DFT results

- Zn7Pd [Fm-3m]: PBEsol volume 13.7 Å³ per atom
- GaGeO3 [P-31m]: r2SCAN volume 12.4 Å³ per atom